Computed values

Within r²SCAN+rVV10, Cs₂La₂HfS₆ in C2/m is found to have an enthalpy of formation of -2.08 eV atom⁻¹.

Within DFT-r2SCAN, TiMnPt₂Ga₂ in P3̄m1 is found to have an optical dielectric constant (real part, 633 nm) of -2.1 and an imaginary relative permittivity (2nk) at 633 nm of 18.

Within r²SCAN+rVV10, C20H24F6N6O2Si in P-1 is found to have a hull distance of 182 meV per atom, a cohesive energy of 4.88 eV atom⁻¹ and a ρ of 1.69 g/cm3.

CaAu₃Sn in P4/nmm was studied in DFT-r2SCAN, where its worst-axis ρ0λ equals 19.8 ×10⁻¹⁶ Ω m².